Crystal, Symmetry, Case, Functional, Remark, Result
bixbyite In₂O₃, "Ia3̄, #206", "Fe on the In site (Fe(In)), In site in a shell of 6 O, mean radius 2.19 Å, charge states +1 and 0 with net moments of 4 μB and 5 μB respectively", r2SCAN + one-dimensional multiphonon theory with HSE06 coupling, "other routes probably dominate; such values missed their lab check badly, and real capture can be far faster", "direct non-radiative multiphonon capture cross-section for electrons at 300 K, defect initially in charge state +1 1.6e-19 cm²"
β-Si₃N₄, -, "P on the Si site (P(Si)), net spin moment: 1 μB for charge 0, 0 μB for charge -1, metastable defect configuration for charge 0", r2SCAN + one-dimensional multiphonon theory with HSE06 coupling, "one charge is never the lowest (negative U); it has rearranged away from the named sites; one vibration describes it poorly; near or past the s-wave limit, so it only shows fast capture; such values missed their lab check badly, and real capture can be far faster", "direct non-radiative multiphonon capture cross-section for electrons at 300 K, defect initially in charge state 0 1.9e-13 cm²"